DFT results

Ag2GeTeO6 in R3
functional: DFT-LDA
remark: doubtful: it includes the strain energy of another functional's geometry
heat of formation: -1.17 eV/atom

In2C3N6 in C2/m, -1.5% uniaxial strain along [100]
functional: HSE06 hybrid DFT
calculated bandgap: 2.57 eV

Ba2Nb2O7 in C2/m, +1.5% [010] uniaxial strain
functional: r2SCAN meta-GGA
lowest ω_opt(Γ) (< 0 if imaginary): 55.33 cm-1
average high-frequency dielectric constant: 3.097
zero-frequency electronic refractive index (directional average): 1.760

BaSrCdSb2 in Cmc2_1
functional: rev-vdW-DF2
remark: doubtful: it includes the strain energy of another functional's geometry
heat of formation: -0.91 eV/atom

BaMgTe2 in R3m
functional: MACE-MPA-0 (machine-learned potential)
heat of formation: -1.23 eV/atom

Hf2TaCN in R3m, in the unit cell of Hf2ZrCN
functional: SCAN
DOS within ~0.2 eV of E_F: 0.226 states/eV per atom

HfPdCuIn in F-43m
functional: DFT-LDA
DOS within ~0.2 eV of E_F: 0.382 states/eV per atom
mean Fermi speed: 5.163 10⁵ m/s

KLiZnO2 in P3m1
functional: DFT (PBEsol)
orientationally averaged effective hole mass (harmonic average): 1.153 m₀
shear modulus (VRH average): 44.51 GPa
polycrystalline Young's modulus (Hill): 111.7 GPa
elastic stiffness constant C11: 135.0 GPa
elastic stiffness constant C12: 49.28 GPa

BaAu2B2 in I4/mmm
functional: vdW-DF-cx
calculated bandgap: 0.00 eV

LuCuO2 in P6_3/mmc
functional: SevenNet-l3i5 (machine-learned potential)
elastic stiffness constant C44: 12.25 GPa
Poisson's ratio from the Hill-averaged bulk and shear moduli: 0.371

BiSCl (bismuth thiochloride) in P3m1
functional: HSEsol
calculated bandgap: 2.23 eV
lab value: BiSCl (SbSI type, Pnma): band gap = 1.89 eV

ScZrV2Bi2 in I4mm
functional: HSE06 hybrid DFT
calculated bandgap: 0.00 eV

Li2CdPbO4 in I-42m
functional: WC
remark: doubtful: it includes the strain energy of another functional's geometry
heat of formation: -1.33 eV/atom

Co4Ti3Fe in Im-3m
functional: WC
DOS within ~0.2 eV of E_F: 1.583 states/eV per atom
spin polarization around the Fermi energy: -22.15 %
highest spin moment of any atom: 2.655 μB

MoPt2-type WPt2
functional: HSE12
remark: without LO-TO splitting
highest-frequency Γ mode without LO–TO splitting: 197 cm-1

ZrRhAu2 in P4/mmm
functional: r2SCAN meta-GGA
lowest ω_opt(Γ) (< 0 if imaginary): 81.84 cm-1